## InGaZnO₄ (IGZO) (P2/m, monoclinic), F at an interstitial site, Ga and Zn ordered in rows, charge +2, spin 3/2, about Cs symmetry, nucleus: Zn with 5 O at 1.95 to 2.24 Å, 4.98 Å from the atom with the most spin, mean of 2 alike
DFT-HSE06 results
remark: the isotropic part lacks core polarization
principal component of A(⁶⁷Zn) with the smallest absolute value: -7.57 MHz
intermediate-magnitude principal value of the ⁶⁷Zn hyperfine tensor: -8.74 MHz
largest-magnitude principal value of the ⁶⁷Zn hyperfine tensor: -9.50 MHz